{"compound": "MnCo4Ge6", "space_group": "I-42m, #121", "method": "HSE06", "density of states within about 0.4 eV of the Fermi level [states/eV per atom]": 0.203, "spin polarisation near the Fermi level [%]": 6.51, "largest spin moment on one atom [μB]": 4.515}
{"compound": "CsRbMnCl4Br2", "space_group": "I-4m2, #119", "method": "r2SCAN", "volume [Å³ per atom]": 30.1}
{"compound": "ordered In0.8Ga0.2Sb", "space_group": "I-4, #82", "method": "PET-OMat-S (machine-learned potential)", "bulk modulus [GPa]": 38}
{"compound": "PbS", "space_group": "I4/mmm, #139", "method": "r2SCAN+rVV10", "calculated band gap [eV]": 0.60, "observed": "PbS (galena, Fm-3m): band gap = 0.4 eV"}